| Formula | Space group | Method | Onset of strong absorption (10 per μm) [eV] | Reflectance at 589 nm [%] | Refractive index at 589 nm | Extinction coefficient at 589 nm | Refractive index at 193 nm | Extinction coefficient at 193 nm |
|---|---|---|---|---|---|---|---|---|
| CdAl4As2P2S | Pm | r²SCAN+D4 | 3.450 | 24.82 | 2.986 | 0.001 | 1.713 | 2.588 |
| Ta2NbVO10 | P-4m2 | r2SCAN meta-GGA | 3.340 | 17.05 | 2.406 | 0.000 | 2.084 | 1.422 |
| ordered InSb2O4Br0.5Cl0.5 | I4/mmm | HSE06 hybrid DFT | 3.787 | 17.42 | 2.433 | 0.000 | 2.735 | 2.009 |
| Zn3AsPO8 | P1 | HSE06 hybrid DFT | 6.028 | 7.305 | 1.741 | 0.000 | 2.025 | 0.227 |